First-principles data

Compound	Symmetry	Functional	Remark	Formation energy [eV/atom]
Mg3ZnAg2	P4/mmm	HSE06	-	-0.18
NbReSeTe3	P3m1	rVV10	-	-0.18
Ti2Al3	P4/m	PET-MAD-S 1.6 (machine-learned potential)	-	-0.47
Zn2Ga3AlO8	R-3m	rSCAN	doubtful: it includes the strain energy of another functional's geometry	-2.24
LaAuGe	P-6m2	r²SCAN	-	-0.95
Lu3ScS4F4	I4mm	PBEsol	-	-2.91
AgCd2GaSe4	I-42m	AM05	doubtful: it includes the strain energy of another functional's geometry	-0.50
CaIrMnSi2	I-4m2	N12	-	-0.73
TiSiO4	I-4m2	r²SCAN	-	-3.13
YGa3N4	I-42m	SevenNet-l3i5 (machine-learned potential)	-	-0.66
La2CuAgPt4Zn4	P2/m	r²SCAN	-	-0.70
Cs2AuF	R-3m	SevenNet-l3i5 (machine-learned potential)	-	-1.45
Sr4MgZnAl2In4	P1	HSE06	-	-0.39
Zr4InSiC2	P-6m2	PBEsol	-	-0.82
layered antiperovskite Li7O2Br3	-	WC	-	-1.83
CsKS	P42/mmc	SG4	-	-0.94
MgMn3SeTe3	C2	WC	doubtful: it includes the strain energy of another functional's geometry	-0.23
AuAlF6	R-3	r²SCAN	-	-2.29
Fe4CoNiB4	C2/m	PBEsol	-	-0.29
Ti5WGa2	I4/mmm	HSE06	-	-0.29
LuInV2O8	I-4m2	PBEsol	-	-2.53
Ga5AlN2Sb4	P3m1	PBEsol	-	0.17
TiWCN	Amm2	r²SCAN	-	-0.76
AgAlSiO4	I-4	LDA	-	-2.60